{"compound": "La2O2Se", "space_group": "P-3m1, No. 164", "method": "r²SCAN+rVV10", "shear modulus G [GPa]": 52, "Young's modulus E [GPa]": 133}
{"compound": "(100) GdYAl4 surface", "space_group": "F-43m, No. 216", "method": "r²SCAN", "work function φ [eV]": 3.29}
{"compound": "Ti4Co3Ni9", "space_group": "P-6m2, No. 187", "method": "r²SCAN", "K0 [GPa]": 207}
{"compound": "YBi7Ge6O24", "space_group": "R3, No. 146", "method": "r²SCANh", "computed direct gap Eg^dir [eV]": 5.03, "computed Eg (with SOC) [eV]": 4.53, "ρ [g cm⁻³]": 6.84, "formation energy with respect to competing phases [meV atom⁻¹]": 18}
{"compound": "HfNi2B2", "space_group": "I4/mmm", "system": "(110) surface, no spin", "method": "r²SCAN", "E_surf [J m⁻²]": 2.86}
{"compound": "AgCr3O8", "space_group": "C2/m, No. 12", "method": "r²SCAN+rVV10", "ρ [g cm⁻³]": 4.20, "formation energy with respect to competing phases [meV atom⁻¹]": -5, "energy of cohesion [eV atom⁻¹]": 4.86}
{"compound": "PrSbO4", "space_group": "P2_1/c, No. 14", "method": "r²SCAN+rVV10", "remark": "4f levels left out", "computed bandgap [eV]": 3.05}
{"compound": "La2Sb", "space_group": "I4/mmm, No. 139", "method": "r²SCAN+rVV10", "remark": "the magnetic order is undecided", "net magnetic moment μ [Bohr magnetons per atom]": 0.27}
{"compound": "(101) NaCuTiS3 surface", "space_group": "Pnma, No. 62", "method": "r²SCAN", "E_surf [J m⁻²]": 0.44}
{"compound": "Cd2SnGeP4", "space_group": "I-4", "system": "temperature: 300, carriers: electrons, doping: 19", "method": "r²SCAN", "electron drift mobility along the second-best axis at T = 300 K from AMSET [cm2/V·s]": 2393, "relative contribution of polar optical phonons to electron scattering in the pure crystal at 300 K [%]": 94, "intrinsic electron–polar-phonon scattering rate at 300 K [per ps]": 6.4, "μn from AMSET at 300 K and 10¹⁹ electrons/cm³ [cm2/V·s]": 909, "electrical conductivity at an electron concentration of 10¹⁹ cm⁻³ and 300 K (AMSET) [S/cm]": 1456, "peak n-type thermoelectric power factor S²σ at 300 K along the most favorable axis, from AMSET [μW/(cm K²)]": 10.6}
{"compound": "HgGaSbTe", "space_group": "R3m, No. 160", "method": "r²SCAN", "ρ [g cm⁻³]": 6.76, "formation energy with respect to competing phases [meV atom⁻¹]": 12, "energy of cohesion [eV atom⁻¹]": 2.24, "total DOS at the Fermi energy [per eV per atom]": 0.00}
{"compound": "L12 TiZn3", "method": "r²SCAN", "E_f [eV atom⁻¹]": -0.22}
{"compound": "SrHfO3", "space_group": "Pnma", "system": "no spin", "method": "r²SCAN+rVV10", "E_f [eV atom⁻¹]": -3.74, "lab value": "SrHfO3 (Pnma): formation enthalpy -426.26 kcal/mol, or -3.6969 eV/atom (298 K)"}
{"compound": "LuCl3", "space_group": "P6_3/mmc, No. 194", "method": "G0W0 with the Bethe-Salpeter equation (from r²SCAN)", "computed optical gap E_opt from G_0W_0 plus the Bethe-Salpeter equation [eV]": 5.41, "G0W0-BSE energy of the first direct exciton [eV]": 5.41, "computed exciton binding energy included in the optical gap [eV]": 1.09}
{"compound": "Al8As7N", "space_group": "F-43m, No. 216", "method": "r²SCAN", "net magnetic moment μ [Bohr magnetons per atom]": 0.00}
{"compound": "(100) cubic Cs2AgSbCl6 surface", "method": "r²SCAN+rVV10", "E_surf [J m⁻²]": 0.27}